First-principles data

* MgZnO₂ (Pmc2₁) containing 6.6×10²⁰ cm⁻³ Nb dopants on Mg sites (Nb occupancy of 3.12% of the Mg sites), ordered-alloy model without spin-orbit coupling, periodic arrangement of neutral dopant atoms, undoped bulk r2SCAN cell dimensions: TASK on r²SCAN geometries (remark: not checked against measurements) minority-channel Nb d-level centroid in the conduction band, E − E_VBM 6.32 eV, onset of the minority-spin Nb d-derived conduction-band states above the VBM 6.02 eV, top of the minority-spin-channel Nb d band inside the conduction band, referenced to the VBM 6.88 eV, filling of the minority-spin CB level with Nb d character 0.0 %, percentage of the minority-spin Nb d level in the conduction band residing on the Nb atom 62 %